* Sr5As3 [P63/mcm]: r2SCAN+rVV10 As 4s PDOS per atom integrated over occupied states 1.8, normalized first moment of the occupied As 4s projected density of states about E_F -10.31 eV, As 4p PDOS per atom integrated over occupied states 4.9, normalized first moment of the occupied As 4p projected density of states about E_F -2.27 eV
* AuCsPo [Pmma]: r2SCAN+rVV10 Cs 5p PDOS per atom integrated over occupied states 6.0, band center ε_5p − E_VBM of occupied Cs states -8.96 eV, Au 5d PDOS per atom integrated over occupied states 9.7, band center ε_5d − E_VBM of occupied Au states -3.66 eV, Po 6p PDOS per atom integrated over occupied states 4.7, band center ε_6p − E_VBM of occupied Po states -1.84 eV